DFT results

The neutral point defect Na$_\text{i}$ in Rb$_{2}$NaVF$_{6}$ (Fm-3m) (30 atoms/cell) was studied in AM05, where its density of states within about 0.4 eV of the Fermi level equals 0.397 states/eV per atom, its spin polarisation near the Fermi level equals 100 %, its net spin moment of the cell equals 7 μB and its largest spin moment on one atom equals 2.211 μB.
The neutral point defect V$_\text{Ge}$ in Sr$_{3}$Al$_{2}$SnGe (Imm2) (35 atoms/cell) was studied in r2SCAN+rVV10, where its density of states within about 0.4 eV of the Fermi level equals 0.361 states/eV per atom.
Within HSE06, LaY$_{2}$Ir$_{7}$Cu$_{2}$ (C2/m) is found to have a density of states within about 0.4 eV of the Fermi level of 0.515 states/eV per atom.
Within rev-vdW-DF2, P substituting for Se in 2H-NbSe2 (P63/mmc) (1 in 36) (remark: doubtful: the cells may differ in a second way, such as a distortion that only some of them made, so their differences needn't come from the stated change) is found to have a density of states within about 0.4 eV of the Fermi level of 0.629 states/eV per atom.
The point defect Cu$_\text{Pd}$ in BaPdAg$_{2}$In$_{4}$ (R-3m) (1/4 substitution) was studied in PBEsol, where its density of states within about 0.4 eV of the Fermi level equals 0.409 states/eV per atom.
The point defect Au$_\text{Si}$ in xifengite (Fe$_{5}$Si$_{3}$) (1/12 substitution) was studied in HSE06, where its density of states within about 0.4 eV of the Fermi level equals 0.251 states/eV per atom, its spin polarisation near the Fermi level equals -33.85 %, its net spin moment of the cell equals 48.55 μB and its largest spin moment on one atom equals 3.148 μB.
Within r2SCAN+SOC, the neutral point defect Sb$_\text{In}$ (site 3 of 3) in In$_{3}$Al$_{5}$P$_{6}$Sb$_{2}$ (Cm) (48 atoms/cell) is found to have a density of states within about 0.4 eV of the Fermi level of 0.075 states/eV per atom.
Mo4NiCuAl10 (Pmmm) was studied in PBEsol, where its density of states within about 0.4 eV of the Fermi level equals 0.465 states/eV per atom.
Within r2SCAN+SOC, HfZrAu2Ge4 (P4mm) is found to have a density of states within about 0.4 eV of the Fermi level of 0.407 states/eV per atom.
Within BEEF-vdW, the point defect Ta$_\text{Sc}$ in Sc$_{2}$RhGa$_{8}$ (Cmmm) (1/6 substitution) is found to have a density of states within about 0.4 eV of the Fermi level of 0.340 states/eV per atom.
Within PBEsol, the neutral point defect La$_\text{i}$ in CaLa$_{3}$Te$_{4}$ (P6$_{3}$/mmc) (64 atoms/cell) is found to have a density of states within about 0.4 eV of the Fermi level of 0.632 states/eV per atom.
Mn$_{3}$Rh$_{2}$Se$_{8}$ (C2/m) was studied in HSE06 (remark: not the ground state), where its density of states within about 0.4 eV of the Fermi level equals 0.135 states/eV per atom, its spin polarisation near the Fermi level equals 88.30 % and its largest spin moment on one atom equals 4.619 μB.